- GaAs, pair made of N replacing As and a Ga-on-As antisite defect (N_As–Ga_As), charge +1, spin 1/2, about C1 symmetry, nucleus: As with 4 Ga at 2.44 to 2.47 Å, 4.16 Å from the atom with the most spin: PBEsol on HSE06 geometries (remark: the isotropic part lacks core polarization; in a test radical the isotropic part was over 25% off the all-electron value) ⁷⁵As isotropic hyperfine coupling constant a_iso 15.9 MHz, ⁷⁵As anisotropic hyperfine constant b (A∥ = a + 2b) 17.2 MHz